{"compound": "Pd9AgAl2", "space_group": "P4/mmm", "method": "DFT-r2SCAN", "absorption cross section per unit volume of a small sphere in water from 400 to 700 nm [μm²/μm³]": 18, "absorption cross section per unit volume of a small sphere in water from 700 to 1350 nm [μm²/μm³]": 4.5}
{"compound": "Y8NSe3S3", "space_group": "No. 166", "method": "DFT-r2SCAN", "absorption cross section per unit volume of a small sphere in water from 400 to 700 nm [μm²/μm³]": 38, "absorption cross section per unit volume of a small sphere in water from 700 to 1350 nm [μm²/μm³]": 6.3}
{"compound": "Zr2GaN", "space_group": "No. 160", "method": "DFT-r2SCAN", "absorption cross section per unit volume of a small sphere in water from 400 to 700 nm [μm²/μm³]": 14, "absorption cross section per unit volume of a small sphere in water from 700 to 1350 nm [μm²/μm³]": 5.3}
{"compound": "Y3Co2Pd", "space_group": "No. 123", "method": "DFT-r2SCAN", "absorption cross section per unit volume of a small sphere in water from 400 to 700 nm [μm²/μm³]": 17, "absorption cross section per unit volume of a small sphere in water from 700 to 1350 nm [μm²/μm³]": 6.6}